Calculated properties

Within r2SCAN, As2 Hf1 Si2 Ta1 in P4mm, no. 99 is found to have a band centre from the Fermi level (filled shells, As 4s) of -11.17 eV, an electrons per atom (filled shells, As 4p) of 3.5 and a band centre from the Fermi level (filled shells, As 4p) of -3.37 eV. Within r2SCAN, Cd2 Mg1 Np1 O6 in P2$_1$/c, no. 14 is found to have a net magnetic moment of 0.10 μB per atom. Within r2SCAN+rVV10, Bi1 S6 Tl3 Y2 in C2/m, no. 12 is found to have a computed least direct gap with spin-orbit coupling of 1.64 eV. Within r2SCAN, Ag2 F9 K3 Mg1 in P4/mmm, no. 123 is found to have an interband ε2 (3 eV) of 0.02 and an interband ε2 (5 eV) of 0.09. Ca1 Cu1 Sr1 in Immm, no. 71 was studied in r2SCAN, where its electrons per atom (filled shells, Cu 3d) equals 9.9 and its band centre from the Fermi level (filled shells, Cu 3d) equals -2.96 eV. ordered Mg$_{0.8}$Zn$_{0.2}$ in I4/m, no. 87 was studied in r2SCAN, where its formation energy equals -0.01 eV per atom. La1 Mg1 P2 Pt2 in P$\bar{3}$m1, no. 164 was studied in r2SCAN, where its elastic constant (C11) equals 233 GPa, its elastic constant (C12) equals 141 GPa, its elastic constant (C13) equals 59.8 GPa, its elastic constant (C33) equals 128 GPa, its elastic constant (C44) equals 18.3 GPa and its elastic constant (C14) equals 15.8 GPa. Within r2SCAN, Sb1 Sn5 Y8 in I$\bar{4}$, no. 82 is found to have a plasma frequency of 1.34 eV, a rms Fermi velocity of 1.72 ×10⁵ m/s, a resistivity times mean free path of 50.8 ×10⁻¹⁶ Ω m², a lowest plasma frequency of 1.32 eV, a highest plasma frequency of 1.37 eV and a resistivity times mean free path along best axis of 48.4 ×10⁻¹⁶ Ω m². Cr1 K1 Se4 Sn1 in Pm, no. 6 was studied in r2SCAN+rVV10, where its electrons per atom (filled shells, K 3p) equals 6.0, its band centre from the valence band top (filled shells, K 3p) equals -13.73 eV, its electrons per atom (filled shells, Cr 3d) equals 4.7, its band centre from the valence band top (filled shells, Cr 3d) equals -1.82 eV, its electrons per atom (filled shells, Sn 5s) equals 1.3 and its band centre from the valence band top (filled shells, Sn 5s) equals -7.51 eV. Bi1 Sb2 Sn4 in R$\bar{3}$m, no. 166 was studied in r2SCAN+rVV10, where its plasma frequency equals 5.92 eV, its rms Fermi velocity equals 11.1 ×10⁵ m/s, its resistivity times mean free path equals 16.6 ×10⁻¹⁶ Ω m², its lowest plasma frequency equals 4.80 eV, its highest plasma frequency equals 6.40 eV and its resistivity times mean free path along best axis equals 14.5 ×10⁻¹⁶ Ω m². Within r2SCAN+U, Co1 O6 Sb2 in P321, no. 150 is found to have an energy above hull of 77 meV/atom, a density of 6.71 g/cm³ and a formation energy with spin-orbit coupling of -1.549 eV/atom. As1 Pt6 Si1 Sr2 in R$\bar{3}$m, no. 166 was studied in r2SCAN, where its plasma frequency equals 3.70 eV, its rms Fermi velocity equals 5.64 ×10⁵ m/s, its resistivity times mean free path equals 21.8 ×10⁻¹⁶ Ω m², its lowest plasma frequency equals 2.44 eV, its highest plasma frequency equals 4.20 eV and its resistivity times mean free path along best axis equals 17.2 ×10⁻¹⁶ Ω m².